DFT results

With r2SCAN + T-matrix and Boltzmann transport, we obtain for Ni(C) in zinc-blende SiC (charge state q = 0) (remark: this method missed its lab check; may not be converged in the phonon mesh) a threshold defect concentration (10% decrease in lattice thermal conductivity κ_lat, 300 K) of 9.7e+17 cm⁻³ and a threshold defect concentration (50% decrease in lattice thermal conductivity κ_lat, 300 K) of 2.3e+19 cm⁻³.